Calculated properties

Si16C15N [Pm] by r²SCAN (remark: or more) → m<sub>h</sub>* along the heaviest direction 50 m_e
Ti2Hg2N [R-3m] by r²SCAN → volume 16 Å3/atom
AlInO<sub>3</sub> [Pnma] by HSE06 → theoretical lowest direct bandgap 4.42 eV
Cu<sub>9</sub>Ni<sub>2</sub>La<sub>3</sub> (123) surface [Immm], spin-restricted by r²SCAN → workfunction 3.3 eV
PtRhGe<sub>4</sub> [P4/mmm], H interstitial by r²SCAN → E<sub>b</sub> of one added H atom -0.95 eV, relaxation volume of one H interstitial 3.8 Å3, net cell magnetic moment change ΔM for one added H atom 0.00 Bohr magnetons
Hf7TiO16 [P-1] by G0W0 with the Bethe-Salpeter equation (from r2SCAN) → theoretical G0W0+BSE optical gap 3.92 eV, theoretical E<sub>b</sub> of the optical-gap exciton 1.03 eV
Nb<sub>2</sub>SnS<sub>6</sub> [P-3m1] by r2SCAN+rVV10 (remark: the magnetic order is undecided) → maximum local moment m<sub>max</sub> 0.45 Bohr magnetons, saturation magnetization 0.10 T, modulus of the electron spin polarization P(E<sub>F</sub>) 80 %, energy of the lowest non-ferromagnetic order relative to the ferromagnetic state 0.0 meV per magnetic atom
Al<sub>3</sub>GaBe<sub>4</sub>Mg<sub>2</sub>N<sub>8</sub> [P-3m1] by r²SCAN → bulk modulus K 196 GPa
Sr<sub>5</sub>O<sub>9</sub>As<sub>2</sub> [P1] by HSEsol → volume 17 Å3/atom
Al<sub>8</sub>SrBa<sub>3</sub> [Pmm2] by r²SCAN → volume 27 Å3/atom
Zn<sub>8</sub>Cu<sub>16</sub>PbGe<sub>7</sub>S<sub>32</sub> [P-4] by r2SCANh → net magnetic moment μ 0.0 μB per atom
Co<sub>8</sub>Hf<sub>6</sub>Sc<sub>3</sub> [I4/mmm] by r²SCAN → density 9.96 g/cm^3, formation energy ΔE<sub>cp</sub> relative to the most competing phases 5 meV atom⁻¹, energy of cohesion 5.56 eV/atom, total DOS at the Fermi energy 0.37 per eV per atom